Calculated properties

formula & space group & system & theory & result \\
\hline
Sc2NaAgTe4 & Ima2, No. 46 & - & PET-MAD-S 1.6 (machine-learned potential) & Voigt–Reuss–Hill shear modulus 21.86 GPa; VRH Young's modulus 56.60 GPa; Poisson's ratio (Voigt–Reuss–Hill average) 0.295; polycrystalline P-wave velocity 3.712 km/s; S-wave velocity of the polycrystalline material 2.003 km/s; Debye temperature derived from elastic moduli 219.6 K \\
MgTiAu4 & Cmmm, No. 65 & - & SevenNet-0 (machine-learned potential) & Voigt–Reuss–Hill shear modulus 16.42 GPa; VRH Young's modulus 47.10 GPa; Poisson's ratio (Voigt–Reuss–Hill average) 0.434; polycrystalline P-wave velocity 3.238 km/s; S-wave velocity of the polycrystalline material 1.105 km/s; Debye temperature derived from elastic moduli 143.6 K \\
PtCo2Ge2 & P4/mbm & - & MACE-MPA-0 (machine-learned potential) & Voigt–Reuss–Hill shear modulus 26.19 GPa; VRH Young's modulus 74.68 GPa; stiffness matrix element C11 212.9 GPa; stiffness matrix element C12 208.0 GPa; stiffness matrix element C13 106.9 GPa; stiffness matrix element C33 249.2 GPa \\
MgSc3Cu2 & P4/mmm & - & PET-OMat-S (machine-learned potential) & Voigt–Reuss–Hill shear modulus 27.33 GPa; VRH Young's modulus 70.97 GPa; stiffness matrix element C11 104.9 GPa; stiffness matrix element C12 47.08 GPa; stiffness matrix element C13 52.63 GPa; stiffness matrix element C33 54.35 GPa \\
Cd5Hg2S7 & R3m, No. 160 & - & Stillinger-Weber (force field) & Voigt–Reuss–Hill shear modulus 36.00 GPa; VRH Young's modulus 90.76 GPa; stiffness matrix element C11 114.3 GPa; stiffness matrix element C12 38.72 GPa; stiffness matrix element C13 35.84 GPa; stiffness matrix element C33 118.7 GPa \\
MgZn3S2Se2 & R3m, No. 160 & - & SevenNet-l3i5 (machine-learned potential) & Voigt–Reuss–Hill shear modulus 21.29 GPa; VRH Young's modulus 57.12 GPa; stiffness matrix element C11 95.39 GPa; stiffness matrix element C12 45.58 GPa; stiffness matrix element C13 38.69 GPa; stiffness matrix element C33 103.3 GPa \\
Sr2LuInTe4 & P2/m, No. 10 & lattice fixed to that of Sr2LaInTe4 & r2SCAN & Voigt–Reuss–Hill shear modulus 19.23 GPa; VRH Young's modulus 46.77 GPa; Poisson's ratio (Voigt–Reuss–Hill average) 0.216; polycrystalline P-wave velocity 3.126 km/s; S-wave velocity of the polycrystalline material 1.881 km/s \\
Na3ClBr2 & P-3m1, No. 164 & - & SevenNet-l3i5 (machine-learned potential) & Voigt–Reuss–Hill shear modulus 11.05 GPa; VRH Young's modulus 28.09 GPa; stiffness matrix element C11 34.70 GPa; stiffness matrix element C12 13.08 GPa; stiffness matrix element C13 13.75 GPa; stiffness matrix element C33 33.66 GPa \\
SrMoF6 & Fm-3m, No. 225 & - & PET-OMat-S (machine-learned potential) & Voigt–Reuss–Hill shear modulus 17.68 GPa; VRH Young's modulus 47.25 GPa; stiffness matrix element C11 125.5 GPa; stiffness matrix element C12 9.32 GPa; stiffness matrix element C44 5.61 GPa; Poisson's ratio (Voigt–Reuss–Hill average) 0.336 \\
In3GaN4 & I-42m, No. 121 & - & r2SCAN & Voigt–Reuss–Hill shear modulus 65.79 GPa; VRH Young's modulus 172.3 GPa; stiffness matrix element C11 199.7 GPa; stiffness matrix element C12 125.7 GPa; stiffness matrix element C13 127.4 GPa \\
ScTaNi4Ga2 & P-6m2, No. 187 & - & MACE-MPA-0 (machine-learned potential) & Voigt–Reuss–Hill shear modulus 68.23 GPa; VRH Young's modulus 178.1 GPa; stiffness matrix element C11 262.1 GPa; stiffness matrix element C12 122.9 GPa; stiffness matrix element C13 89.45 GPa; stiffness matrix element C33 246.1 GPa \\
CdNbPt2 & P4/mmm, No. 123 & - & PET-OMAD-S (machine-learned potential) & Voigt–Reuss–Hill shear modulus 60.66 GPa; VRH Young's modulus 162.0 GPa; stiffness matrix element C11 244.7 GPa; stiffness matrix element C12 103.8 GPa; stiffness matrix element C13 137.6 GPa; stiffness matrix element C33 227.4 GPa \\
Cd6Zn & R-3 & - & SevenNet-l3i5 (machine-learned potential) & Voigt–Reuss–Hill shear modulus 6.28 GPa; VRH Young's modulus 17.79 GPa; stiffness matrix element C11 69.19 GPa; stiffness matrix element C12 47.75 GPa; stiffness matrix element C13 28.88 GPa; stiffness matrix element C33 28.57 GPa \\
Cs4Rb2SbP & P-6m2 & on the lattice of Cs4K2SbP & r2SCAN & Voigt–Reuss–Hill shear modulus 5.63 GPa; VRH Young's modulus 14.86 GPa; stiffness matrix element C11 24.41 GPa; stiffness matrix element C12 13.91 GPa; stiffness matrix element C13 6.70 GPa \\
Fe5Mn6Ge & Immm, No. 71 & - & PET-OMat-S (machine-learned potential) & Voigt–Reuss–Hill shear modulus 81.14 GPa; VRH Young's modulus 196.8 GPa; Poisson's ratio (Voigt–Reuss–Hill average) 0.213; polycrystalline P-wave velocity 5.200 km/s; S-wave velocity of the polycrystalline material 3.140 km/s; Debye temperature derived from elastic moduli 458.4 K \\
Fr3CuAg2As2 & C2/m, No. 12 & - & PET-MAD-S 1.6 (machine-learned potential) & Voigt–Reuss–Hill shear modulus 6.34 GPa; VRH Young's modulus 17.35 GPa; Poisson's ratio (Voigt–Reuss–Hill average) 0.367; polycrystalline P-wave velocity 2.116 km/s; S-wave velocity of the polycrystalline material 0.969 km/s; Debye temperature derived from elastic moduli 100.6 K \\
ScAl3N4 & P-43m, No. 215 & - & r2SCAN & Voigt–Reuss–Hill shear modulus 88.92 GPa; VRH Young's modulus 231.0 GPa; stiffness matrix element C11 260.6 GPa; stiffness matrix element C12 156.4 GPa; stiffness matrix element C44 127.3 GPa \\
Ni3AgSn2Bi & Cm & - & MACE-MPA-0 (machine-learned potential) & Voigt–Reuss–Hill shear modulus 29.98 GPa; VRH Young's modulus 80.58 GPa; Poisson's ratio (Voigt–Reuss–Hill average) 0.344; polycrystalline P-wave velocity 3.664 km/s; S-wave velocity of the polycrystalline material 1.786 km/s; Debye temperature derived from elastic moduli 226.1 K \\
MgHg4S2Se3 & Imm2, No. 44 & - & PET-MAD-S 1.6 (machine-learned potential) & Voigt–Reuss–Hill shear modulus 14.01 GPa; VRH Young's modulus 38.37 GPa; Poisson's ratio (Voigt–Reuss–Hill average) 0.370; polycrystalline P-wave velocity 3.162 km/s; S-wave velocity of the polycrystalline material 1.436 km/s; Debye temperature derived from elastic moduli 159.6 K \\
ZnAl4As4Te & R3m & on the lattice of ZnAl4As4Se & r2SCAN & Voigt–Reuss–Hill shear modulus 40.56 GPa; VRH Young's modulus 104.8 GPa; stiffness matrix element C11 147.5 GPa; stiffness matrix element C12 56.91 GPa; stiffness matrix element C13 48.42 GPa \\
BaAg2GeS4 & I222 & - & PET-OMAD-S (machine-learned potential) & Voigt–Reuss–Hill shear modulus 17.96 GPa; VRH Young's modulus 47.39 GPa; Poisson's ratio (Voigt–Reuss–Hill average) 0.320; polycrystalline P-wave velocity 3.674 km/s; S-wave velocity of the polycrystalline material 1.892 km/s; Debye temperature derived from elastic moduli 222.1 K \\
BaScAuTe3 & Cmcm, No. 63 & - & PBEsol & Voigt–Reuss–Hill shear modulus 19.97 GPa; VRH Young's modulus 52.03 GPa; Poisson's ratio (Voigt–Reuss–Hill average) 0.303; polycrystalline P-wave velocity 3.119 km/s; S-wave velocity of the polycrystalline material 1.659 km/s \\
Pt4Zn3Al & I4/mmm, No. 139 & - & SevenNet-0 (machine-learned potential) & Voigt–Reuss–Hill shear modulus 26.31 GPa; VRH Young's modulus 75.07 GPa; stiffness matrix element C11 203.7 GPa; stiffness matrix element C12 148.7 GPa; stiffness matrix element C13 160.2 GPa; stiffness matrix element C33 196.0 GPa \\
CoPtRu6Si8 & Pm & - & MACE-MPA-0 (machine-learned potential) & Voigt–Reuss–Hill shear modulus 106.2 GPa; VRH Young's modulus 269.8 GPa; Poisson's ratio (Voigt–Reuss–Hill average) 0.270; polycrystalline P-wave velocity 6.407 km/s; S-wave velocity of the polycrystalline material 3.597 km/s; Debye temperature derived from elastic moduli 497.8 K \\
In2Ga2AsSb3 & P3m1 & - & PET-OMat-S (machine-learned potential) & Voigt–Reuss–Hill shear modulus 19.53 GPa; VRH Young's modulus 50.48 GPa; stiffness matrix element C11 66.84 GPa; stiffness matrix element C12 30.60 GPa; stiffness matrix element C13 21.43 GPa; stiffness matrix element C33 84.44 GPa \\
CuIn4MnSe8 & R3m & - & PET-OMat-S (machine-learned potential) & Voigt–Reuss–Hill shear modulus 17.65 GPa; VRH Young's modulus 47.75 GPa; stiffness matrix element C11 87.22 GPa; stiffness matrix element C12 41.19 GPa; stiffness matrix element C13 34.53 GPa; stiffness matrix element C33 91.08 GPa \\
Ni2Pt & P-3m1, No. 164 & lattice fixed to that of Ir2Pt & PET-OMat-S (machine-learned potential) & Voigt–Reuss–Hill shear modulus 48.29 GPa; VRH Young's modulus 121.1 GPa; stiffness matrix element C11 184.2 GPa; stiffness matrix element C12 59.69 GPa; stiffness matrix element C13 35.25 GPa; stiffness matrix element C33 127.9 GPa \\
InGa4As3Sb2 & Imm2, No. 44 & - & MACE-MPA-0 (machine-learned potential) & Voigt–Reuss–Hill shear modulus 25.38 GPa; VRH Young's modulus 65.37 GPa; Poisson's ratio (Voigt–Reuss–Hill average) 0.287; Vickers hardness predicted by an empirical model 3.833 GPa; polycrystalline P-wave velocity 4.028 km/s; S-wave velocity of the polycrystalline material 2.200 km/s \\
In4GeS3 & I4/mmm & - & MACE-MPA-0 (machine-learned potential) & Voigt–Reuss–Hill shear modulus 26.63 GPa; VRH Young's modulus 70.11 GPa; stiffness matrix element C11 112.4 GPa; stiffness matrix element C12 35.62 GPa; stiffness matrix element C13 38.79 GPa; stiffness matrix element C33 121.7 GPa \\
KAgMnCl6 & P312 & - & MACE-MPA-0 (machine-learned potential) & Voigt–Reuss–Hill shear modulus 4.62 GPa; VRH Young's modulus 12.17 GPa; stiffness matrix element C11 23.92 GPa; stiffness matrix element C12 13.83 GPa; stiffness matrix element C13 5.43 GPa; stiffness matrix element C33 12.67 GPa \\
Hf3Nb2O10 & R-3m, No. 166 & - & PET-OMat-S (machine-learned potential) & Voigt–Reuss–Hill shear modulus 125.9 GPa; VRH Young's modulus 322.6 GPa; stiffness matrix element C11 404.6 GPa; stiffness matrix element C12 141.5 GPa; stiffness matrix element C13 188.9 GPa; stiffness matrix element C33 359.9 GPa \\
Rb4NaAgLi2Te4 & I-42m, No. 121 & - & r2SCAN & Voigt–Reuss–Hill shear modulus 10.22 GPa; VRH Young's modulus 26.20 GPa; stiffness matrix element C11 37.83 GPa; stiffness matrix element C12 7.86 GPa; stiffness matrix element C13 14.68 GPa \\